formula & space group & case & functional & remark & Co defect site moment along the supercell's total magnetic moment [μ_B] \\
\hline
WSi2 (tungsten disilicide) & I4/mmm, tetragonal & cobalt incorporated on the tungsten sublattice (CoW) & RPBE & it's magnetic in only some functionals & 0.00 \\
RhSi (rhodium silicide) & Pnma, orthorhombic & cobalt incorporated on the rhodium sublattice (CoRh) & DFT-PBEsol & it's magnetic in only some functionals & 0.00 \\
RuAl & Pm-3m & Co on Al's site & DFT-PBEsol & it's magnetic in only some functionals & 1.29 \\
Ir (iridium) & Fm-3m, cubic & cobalt at a substitutional site (CoIr) & RPBE & - & 1.60 \\
CoSi (cobalt monosilicide) & P213, cubic & antisite cobalt on the silicon sublattice (CoSi) & DFT-PBEsol & - & 1.59 \\
Nb (niobium) & Im-3m, cubic & cobalt at a substitutional site (CoNb) & DFT-PBEsol & it's magnetic in only some functionals & 0.00 \\
Al3Zr & I4/mmm & Co on Al's site, the 4c Al site, D023 structure & DFT-PBEsol & - & 0.86 \\